DFT results

Formula; Case; Method; Remark; C_Q (e²qQ/h) of ¹⁷O [MHz]
a-InGaZnO4 (cooling rate 3 K/ps); "O atom (bonded to 3 In and 1 Zn; 2.70 Å from the defect) at interstitial H (charge +1; as a hydroxyl; nearest metals Zn at 2.4 Å, Zn at 2.5 Å, In at 2.6 Å, In at 2.8 Å and Ga at 3.3 Å)"; HSE06 on r2SCAN geometries; "such values missed their lab check; a learned potential made the glass"; -1.99